DFT results

HSE06 on r²SCAN geometries run on low-density a-InGaZnO4 (ρ = 5.24 g/cm³), Zn atom (neighbours O at 1.91, 1.96, 1.97 and 2.17 Å; nearest metal Zn at 3.02 Å; 2.62 Å from the defect) at interstitial H (charge +1; as a hydroxyl; nearest metals Zn at 2.4 Å, In at 2.6 Å, Zn at 2.6 Å, Zn at 2.8 Å and In at 2.9 Å) (remark: such values missed their lab check; a learned potential made the glass) finished: nuclear quadrupole coupling constant C_Q of ⁶⁷Zn = 29.2 MHz, asymmetry parameter η of the electric field gradient tensor = 0.27
r2SCAN meta-GGA run on amorphous In-Ga-Zn oxide (In:Ga:Zn = 4:1:1), Zn atom (bonded to 4 O; 2.60 Å from the defect) at interstitial H (charge +1; as a hydroxyl; nearest metals In at 2.6 Å, Zn at 2.6 Å, In at 2.7 Å, In at 2.8 Å and Ga at 3.2 Å) (remark: such values missed their lab check; a learned potential made the glass) finished: nuclear quadrupole coupling constant C_Q of ⁶⁷Zn = 25.2 MHz, asymmetry parameter η of the electric field gradient tensor = 0.65
r2SCAN meta-GGA run on amorphous indium gallium zinc oxide with an atomic ratio of In:Ga:Zn = 1:3:2, Zn atom (bonded to 4 O at 1.91 to 2.02 Å), no defects, quench #4 (remark: such values missed their lab check; a learned potential made the glass) finished: nuclear quadrupole coupling constant C_Q of ⁶⁷Zn = -21.7 MHz, asymmetry parameter η of the electric field gradient tensor = 0.21
LAK on r²SCAN geometries run on amorphous indium gallium zinc oxide with an atomic ratio of In:Ga:Zn = 2:1:3, Zn atom (bonded to 4 O and 1 H; to 4 O without the defect; 1.99 Å from the defect) at interstitial H (charge -1; as H on metal; nearest metals Ga at 1.7 Å, Zn at 2.0 Å, Zn at 2.4 Å, Zn at 2.8 Å and Zn at 3.2 Å) (remark: such values missed their lab check; a learned potential made the glass; usually not the lowest form at this charge) finished: nuclear quadrupole coupling constant C_Q of ⁶⁷Zn = 19.1 MHz
r²SCAN with semicore states run on amorphous In-Ga-Zn oxide (In:Ga:Zn = 2:1:1), Zn atom (bonded to 4 O at 1.94 to 2.05 Å), defect-free, quenched sample 3 (remark: such values missed their lab check; a learned potential made the glass) finished: nuclear quadrupole coupling constant C_Q of ⁶⁷Zn = 22.2 MHz
HSE06 on r²SCAN geometries run on amorphous indium gallium zinc oxide with an atomic ratio of In:Ga:Zn = 5:1:6, Zn atom (bonded to 4 O; to 5 O without the defect; 3.64 Å from the defect) at an O vacancy holding two H (charge 0; as two H on metals; the missing O was bonded to 2 In and 1 Ga; nearest metals Ga at 1.8 Å, In at 2.1 Å, Zn at 3.0 Å, In at 3.2 Å and Zn at 3.4 Å) (remark: such values missed their lab check; a learned potential made the glass; includes a lasting rearrangement of the glass) finished: nuclear quadrupole coupling constant C_Q of ⁶⁷Zn = 19.1 MHz
LAK on r²SCAN geometries run on amorphous indium gallium zinc oxide with an atomic ratio of In:Ga:Zn = 2:1:2, Zn atom (bonded to 5 O at 1.95 to 2.31 Å), no defects, quench #2 (remark: such values missed their lab check; a learned potential made the glass) finished: nuclear quadrupole coupling constant C_Q of ⁶⁷Zn = -20.3 MHz
r2SCAN meta-GGA run on amorphous In-Ga-Zn oxide (In:Ga:Zn = 3:1:2), Zn atom (bonded to 5 O; to 4 O without the defect; 1.85 Å from the defect) at an O vacancy (charge +2; the missing O was bonded to 3 In and 1 Zn; nearest metals Zn at 1.9 Å, In at 1.9 Å, In at 2.6 Å, In at 2.9 Å and In at 3.0 Å) (remark: such values missed their lab check; a learned potential made the glass) finished: nuclear quadrupole coupling constant C_Q of ⁶⁷Zn = 25.1 MHz, asymmetry parameter η of the electric field gradient tensor = 0.56
r2SCAN meta-GGA run on amorphous In-Ga-Zn oxide (In:Ga:Zn = 5:1:3), Zn atom (with a share of the trapped electrons; neighbours O at 1.95, 2.10 and 2.28 Å; nearest metal In at 2.68 Å; 2.45 Å from the defect) at interstitial H (charge -1; as a hydroxyl; nearest metals Zn at 2.4 Å, Zn at 2.4 Å, In at 2.7 Å, In at 2.7 Å and Ga at 2.7 Å) (remark: such values missed their lab check; a learned potential made the glass; it may ionize in a larger cell; metals trap two of the electrons, and in HSE06 such forms are almost never as stable as charge +1) finished: nuclear quadrupole coupling constant C_Q of ⁶⁷Zn = -22.5 MHz, asymmetry parameter η of the electric field gradient tensor = 0.50
HSE06 on r²SCAN geometries run on amorphous In-Zn oxide (In:Zn = 1:5), Zn atom (bonded to 4 O; 3.42 Å from the defect) at interstitial H (charge -1; as H on metal; nearest metals Zn at 1.6 Å, In at 2.1 Å, Zn at 2.6 Å, Zn at 3.2 Å and Zn at 3.2 Å) (remark: such values missed their lab check; a learned potential made the glass; usually not the lowest form at this charge) finished: nuclear quadrupole coupling constant C_Q of ⁶⁷Zn = 17.5 MHz
LAK on r²SCAN geometries run on amorphous In-Zn-O with In:Zn = 1:3, Zn atom (neighbours O at 1.93, 1.94 and 2.04 Å; H at 1.59 Å; nearest metal Zn at 2.64 Å; 1.59 Å from the defect) at an O vacancy holding two H (charge 0; as two H on metals; the missing O was bonded to 2 In and 2 Zn; nearest metals Zn at 1.9 Å, Zn at 2.3 Å, In at 2.4 Å, In at 2.6 Å and Zn at 2.7 Å) (remark: such values missed their lab check; a learned potential made the glass; includes a lasting rearrangement of the glass) finished: nuclear quadrupole coupling constant C_Q of ⁶⁷Zn = 18.3 MHz, asymmetry parameter η of the electric field gradient tensor = 0.79
LAK on r²SCAN geometries run on amorphous indium gallium zinc oxide with an atomic ratio of In:Ga:Zn = 1:1:4, Zn atom (bonded to 4 O; 3.42 Å from the defect) at an O vacancy holding one H (charge +1; as H on metal; the missing O was bonded to 1 In, 1 Ga and 2 Zn; nearest metals Ga at 1.9 Å, Zn at 2.0 Å, In at 2.5 Å, Zn at 2.6 Å and Zn at 3.3 Å) (remark: such values missed their lab check; a learned potential made the glass) finished: nuclear quadrupole coupling constant C_Q of ⁶⁷Zn = -20.0 MHz
HSE06 on r²SCAN geometries run on amorphous In-Ga-Zn oxide (In:Ga:Zn = 1:1:2), Zn atom (bonded to 4 O at 1.91 to 2.31 Å), defect-free, quenched sample 5 (remark: such values missed their lab check; a learned potential made the glass) finished: nuclear quadrupole coupling constant C_Q of ⁶⁷Zn = 36.9 MHz
LAK on r²SCAN geometries run on amorphous Ga-Zn-O with Ga:Zn = 2:1, Zn atom (bonded to 4 O; 3.80 Å from the defect) at an O vacancy (charge 0; the missing O was bonded to 3 Ga; nearest metals Ga at 1.4 Å, Ga at 1.6 Å, Ga at 2.3 Å, Zn at 3.2 Å and Ga at 3.3 Å) (remark: such values missed their lab check; a learned potential made the glass) finished: nuclear quadrupole coupling constant C_Q of ⁶⁷Zn = 31.8 MHz
LAK on r²SCAN geometries run on amorphous In-Zn-O with In:Zn = 1:2, Zn atom (bonded to 4 O; 3.20 Å from the defect) at interstitial H (charge -1; as H on metal; nearest metals Zn at 1.6 Å, In at 1.9 Å, Zn at 2.7 Å, Zn at 2.8 Å and Zn at 2.8 Å) (remark: such values missed their lab check; a learned potential made the glass; the structure isn't a minimum in HSE06; usually not the lowest form at this charge) finished: nuclear quadrupole coupling constant C_Q of ⁶⁷Zn = -20.0 MHz
HSE06 on r²SCAN geometries run on amorphous Ga-Zn oxide (Ga:Zn = 1:1), Zn atom (bonded to 4 O; 3.00 Å from the defect) at interstitial H (charge -1; as H on metal; nearest metals Zn at 1.7 Å, Zn at 1.9 Å, Zn at 2.3 Å, Zn at 2.8 Å and Zn at 3.0 Å) (remark: such values missed their lab check; a learned potential made the glass; usually not the lowest form at this charge; includes a lasting rearrangement of the glass; the sign means little, as η is near 1) finished: nuclear quadrupole coupling constant C_Q of ⁶⁷Zn = -22.3 MHz